Computed values

CH3C(CH2)OH adsorbed on the Ir (100) facet / detailed balance with unit sticking on rev-vdW-DF2 (remark: this method missed its lab check on binding energies) / desorption rate constant at 200 °C, log10(k/s⁻¹) -0.7 / desorption rate constant at 300 °C, log10(k/s⁻¹) 2.6 / desorption rate constant at 400 °C, log10(k/s⁻¹) 4.9
zircon-type HfSiO4, complex of fluorine at the oxygen position and a hydrogen interstitial, charge -1, spin 1/2, about C1 symmetry, nucleus: Hf with 7 O at 2.16 to 2.34 Å and 1 F at 2.26 Å, with the most spin / r2SCAN on HSE06 geometries (remark: this charge is never the stable one) / Voronoi atomic spin population ρ 0.533 electrons
reaction Ni(CH2CHCH2)(Cp)* → Ni(Cp)* + CH2CHCH2* on Ni/Si-terminated NiSi(111) precovered with 7.8 Ni per nm², 1.16 nm² surface supercell / r2SCAN+rVV10//rev-vdW-DF2 (remark: the same calculation in rev-vdW-DF2 missed its lab check on clean surfaces' barriers; the barrier may be far too high, as the top wasn't joined to the reactant; a lower path, on which other bonds change too, may exist; no saddle, as the path falls straight to the products) / energy of the highest point on the proposed path relative to the gas-phase reactant -3.79 eV
rutile GeO2 (P42/mnm), Cr on Ge's site, charge +1, spin 1/2, about D2h symmetry, nucleus: Ge with 6 O at 1.87 to 1.96 Å, 3.46 Å from the atom with the most spin, mean of 4 alike / PBEsol on HSE06 geometries / Voronoi atomic spin population ρ 0.003 electrons